{"compound": "FeSi-type RuSi", "space_group": "P213, #198", "system": "Na interstitial (Na_i)", "method": "HSE06", "remark": "the guest may have taken a host atom's site; this charge state isn't settled", "nearest-neighbour distance dNN of Na (neighbour: Si), charge -1 [angstrom]": 2.33}